Q: What does r²SCAN give for SrPt2Al (R-3m)?
A: The interband ε2 (3 eV) is 8.2 and the interband ε2 (5 eV) is 5.1.

Task: estimate the r²SCAN result for tetragonal Co$_2$CrGa (P4/mmm).
Answer: interband ε2 (3 eV) 23 and interband ε2 (5 eV) 7.5